[r²SCAN+rVV10] clean Ru(0001) surface, (cyclopentadienyl)tris(dimethylamido)hafnium adsorbed on a full inhibitor layer of iodoethane (bound by EtI → C2H4* + I* + ½ H2; 2.5 per nm²), 1.57 nm² cell: shortest distance from the molecule's H to an inhibitor's I = 3.12 angstrom, h(Hf) of the precursor above the uppermost heavy atom of the unperturbed layer = 3.7 angstrom, total Bader charge of the adsorbed molecule = -0.03 e